{"compound": "I4/mmm In(001) on P42/mmc PtS(101)", "method": "r²SCAN+rVV10", "remark": "this method failed a lab check: work of separation", "W_sep [J m-2]": 1.53}
{"compound": "P63/mmc Nb4AlC3(0001) on P63/mmc Mg(0001)", "method": "r²SCAN+rVV10", "W_sep [J m-2]": 3.17, "shortest nearest-neighbor distance across the interface [angstrom]": 3.06, "contact potential across the interface [eV]": 0.719}
{"compound": "hexagonal La(0001)/monoclinic MoO2(10-1) interface", "method": "r²SCAN+rVV10", "W_sep [J m-2]": 3.36, "shortest nearest-neighbor distance across the interface [angstrom]": 2.27, "contact potential across the interface [eV]": -1.41}
{"compound": "Fm-3m Na2O(111) on I41/a CaMoO4(112)", "method": "r²SCAN+rVV10", "W_sep [J m-2]": 0.408, "shortest nearest-neighbor distance across the interface [angstrom]": 2.41, "interfacial dipole [eV]": -1.09}
{"compound": "orthorhombic PtSi(100)/cubic BaZrO3(100) interface, lattice match 2", "method": "r²SCAN+rVV10", "remark": "this method failed a lab check: work of separation", "W_sep [J m-2]": 1.98}
{"compound": "I4/mmm Sr4As2O(001) on 4H SiC(10-10)", "method": "r²SCAN+rVV10", "W_sep [J m-2]": 1.47, "shortest nearest-neighbor distance across the interface [angstrom]": 2.47, "interfacial dipole [eV]": -1.62}
{"compound": "cubic Ag(100)/InSe(0001) (P-6m2) interface", "method": "r²SCAN+rVV10", "remark": "this method failed a lab check: work of separation", "W_sep [J m-2]": 0.592}
{"compound": "rhombohedral HgIn(01-12)/cubic Rb2S(111) interface, lattice match 2", "method": "r²SCAN+rVV10", "remark": "this method failed a lab check: work of separation", "W_sep [J m-2]": 0.464}